{"compound": "adsorbed MoI3 on Mo(321)", "method": "detailed balance with unit sticking on RPBE//rev-vdW-DF2", "remark": "the same calculation in rev-vdW-DF2 missed its lab check on binding energies; a bond is so stretched that an adsorbate may be little more than its pieces; some starts fell apart, so it may be short-lived", "desorption rate constant at 200 °C, log10(k/s⁻¹)": -47.8, "desorption rate constant at 300 °C, log10(k/s⁻¹)": -36.3, "desorption rate constant at 400 °C, log10(k/s⁻¹)": -28.3}